hydroxyl-covered monoclinic HfO2(-111) with OH densities of 2.3 nm⁻² (terminal) and 2.3 nm⁻² (bridging), surface O atom (bonded to Hf, and to Si of the adsorbate; accepting an H bond from O; level with the adsorbate-free surface's top heavy atom) beside the adsorbed product of the step O-H* + SiH2(NEt2)2 → O-SiH2(NEt2)* + HNEt2, surface coverage 0.76 nm⁻²
functional: r2SCAN on r2SCAN+rVV10 geometries
remark: the product may have lower forms
ground-state Bader charge of O: -1.50 e
Bader charge of O with the core hole (hole charge included): -0.86 e

baddeleyite (ZrO2), substitutional rhenium impurity at the zirconium site (Re_Zr), in the q = +3 charge state
functional: r2SCAN
Bader charge on a single O atom at 1.8 Å from the defect centre: -1.02 e
q_Bader(O) at 1.9 Å from the defect centre (mean of 2 atoms, lower-valued of 2 distinct sets there): -1.14 e
net Bader charge of one oxygen atom located 1.9 Å from the center of the defect, for the higher-valued of 2 kinds of site there: -1.04 e
Bader charge on a single O atom at 2.0 Å from the defect centre: -1.16 e
average net Bader charge of 2 oxygen atoms at a distance of 2.2 Å from the defect centre: -1.25 e
Bader charge on a single Zr atom at 3.4 Å from the defect centre: 2.67 e

α-cristobalite-phase SiO2(101) with 4.9 surface Si-H species per nm², O atom (bonded to O and Si of the surface) of adsorbed atomic O, surface coverage 0.61 nm⁻²
functional: r2SCAN on r2SCAN+rVV10 geometries
remark: at best metastable, as a reacted form is lower; a bond of the surface opens; less sure, as electrons probably drifted into a level that the hole pulls down
Bader charge of O with the core hole (hole charge included): -0.46 e
ΔN_Bader of the adsorbate (core-hole state minus ground state, overestimates charge transfer): 0.64